Crystal  Space group  Case  Functional  Remark  Surface energy [J m⁻²]
Sc3GeN2  P63/mmc, No. 194  (10-12) surface plane  r2SCAN+rVV10  -  1.98
La2Co2Rh3B4  Fmmm, No. 69  (133) surface plane  r²SCAN  -  1.84
CsVN2  Fd-3m, No. 227  (111) surface plane  r²SCAN  may be polar  1.14
LaNiAs2  I-4m2, No. 119  (110) surface plane, ISPIN = 1  r2SCAN+rVV10  -  0.78
Hf3V2Ga6  Pmmn, No. 59  (110) surface plane  r²SCAN  -  1.84
Ni2TiIn  Fm-3m, No. 225  (331) surface plane, ISPIN = 1  r²SCAN  -  1.84
α-AgSbS2  C2/c  (31-2) surface  r2SCAN+rVV10  -  0.45
FeCoAl2  P4/mmm, No. 123  (111) surface plane  r²SCAN  -  2.06
ZrTi2Ni  Cmcm, No. 63  (111) surface plane, ISPIN = 1  r²SCAN  -  2.18
Co2TaAl  Fm-3m, No. 225  (331) surface plane  r²SCAN  -  3.02
wurtzite-derived magnesium germanium nitride  -  (210) surface plane  r2SCAN+rVV10  may be polar  2.23
MgCdZn2Te4  I-42m, No. 121  (110) surface plane  r²SCAN  -  0.31
CsSbO2  C2/c, No. 15  (021) surface plane  r²SCAN  -  0.26
Ca2Ga7Ge  P-4m2  (101) surface  r²SCAN  -  0.68
Sr2Ni8P  Amm2, No. 38  (010) surface plane  r²SCAN  -  1.29
SrMg5P4  P-3m1, No. 164  (10-12) surface plane  r2SCAN+rVV10  -  0.73
calcium hexafluorophosphate  P-4m2, No. 115  (001) surface plane  r2SCAN+rVV10  -  0.08
NiAs-type scandium monotelluride  P63/mmc, No. 194  (10-10) surface plane  r²SCAN  -  0.64
Ag2I3Br  P-1, No. 2  (012) surface plane  r2SCAN+rVV10  -  0.30
Cd4TeSe2S  I-42m  (102) surface  r2SCAN+rVV10  -  0.46
In2BiSe  P-3m1, No. 164  (11-22) surface plane  r2SCAN+rVV10  -  0.42
inverse spinel NiFe2O4  Imma  (211) surface  r2SCAN+U  may be polar  1.64
Ta2GaC MAX phase  P63/mmc  (0001) surface  r²SCAN  -  2.48
CaPd3O4  Pm-3n  (211) surface, another cut  r²SCAN  -  1.77